Task: estimate the r2SCAN result for Rb₂BaIrO₅ in Immm.
Answer: total magnetic moment per atom 0.00 Bohr magnetons per atom